DFT results

C substituting for B in LaMn2BSi2 [P4/mmm] (1 in 4) was studied in SevenNet-l3i5 (machine-learned potential), where its substitution energy E_sub equals 0.3 eV.
Hg at the Cd position (site 5 of 6) in ordered CdS0.5Se0.5 [#25] (site fraction 1/16) was studied in DFT-LDA (remark: doubtful: it includes the strain energy of another functional's geometry), where its substitution energy E_sub equals 0.8 eV.